DFT results

ferroelectric LiTaO3 in R3c, interstitial Zn
functional: DD-RSH-CAM
remark: a lower state may be missing; a further charge may be stable; this method missed its lab check
lowest stable charge: 0.00 e

pristine Al(111), Cl atom (in Cl2MoO; bonded to Mo) of the adsorbed product of the step MoO2Cl2 → MoOCl2* + O*, coverage 0.91 per nm²
functional: r2SCAN on r2SCAN+rVV10 geometries
remark: the product may have lower forms
Bader charge of Cl (ground state): -0.61 e
Bader charge of Cl (with the core hole, counting its charge): -0.04 e
adsorbate's gain of Bader electrons with the core hole (which overstates the charge transfer): 0.70

process PtO$_3$(g) + e⁻ → PtO$_2$(g) + O⁺(g) + 2e⁻
functional: B2GP-PLYP-D3(BJ)//ωB97X-D3(BJ)
remark: not checked against measurements
thermochemical threshold energy at 0 K: 15.71 eV

NTa in P$\bar{6}$m2, #187, Ta-site Cu
functional: r²SCAN
remark: not checked against measurements
solution energy (against bulk Cu and bulk Ta): 4.19 eV

AsCd$_4$Cu$_7$ in Pnnm, #58, r2SCAN structure, axes c < a < b
functional: GGA-PBEsol
ballistic conductance per area (across the (001) plane): 0.448 ×10¹⁵ S/m²
ballistic conductance per area (across the (100) plane): 0.436 ×10¹⁵ S/m²
ballistic conductance per area (across the (010) plane): 0.471 ×10¹⁵ S/m²
ballistic conductance per area (across the (110) plane): 0.451 ×10¹⁵ S/m²
ballistic conductance per area (across the (101) plane): 0.436 ×10¹⁵ S/m²
ballistic conductance per area (across the (011) plane): 0.462 ×10¹⁵ S/m²

polar orthorhombic (Pca21) HfO2 with Ba on 3.12% of the cation sites and compensating vacancies on 1.56% of the O sites, stress-free, one quasi-random Hf31BaO63 cell
functional: GGA-PBEsol
mean static permittivity (at fixed strain): 22.6
static permittivity along the long axis a (at fixed strain): 20.5
static permittivity along b (at fixed strain): 24.2
static permittivity along the polar axis c (at fixed strain): 23.2

Cu substituting for Al at the Σ3 (112)[1$\bar{1}$0] symmetric tilt grain boundary in NiAl with the CsCl structure, most stable site, one solute atom per 0.80 nm²
functional: r²SCAN
shortest Cu-Al distance from the solute: 2.44 Å
shortest Cu-Ni distance from the solute: 2.47 Å
Bader charge of the Cu solute: -0.33 e
Voronoi volume of the Cu solute: 12.1 Å³

[SnF(OH)$_5$]2− in water, octahedral, singlet
functional: B3LYP-D4/C-PCM with 12 explicit outer waters
mean bond length from Sn to F: 2.064 Å
mean bond length from Sn to hydroxide: 2.082 Å
number of hydrogen bonds donated to the outer waters: 4
number of hydrogen bonds accepted from the outer waters: 10